{"compound": "clean TiN(100) surface", "system": "surface Ti atom (bonded to 5 N, and to C of the adsorbate; 0.1 Å above the adsorbate-free surface's top heavy atom; one of 2 alike) beside the adsorbed product of the step InMe2* → InMe* + Me* (earlier: InMe3 dissociates at its bond to Me), coverage 0.86 per nm²", "method": "r2SCAN ΔSCF on r2SCAN+rVV10 geometries", "remark": "its lab check passed, but had no case like this; the program warned about the relaxation's electronic state; the product may have lower forms", "core-level Ti 2p3/2 binding-energy shift (relative to the substrate's own line) [eV]": 0.44, "initial-state part of the Ti 2p3/2 shift (relative to the substrate's own line) [eV]": 0.40, "final-state (screening) part of the Ti 2p3/2 shift (relative to the substrate's own line) [eV]": 0.04}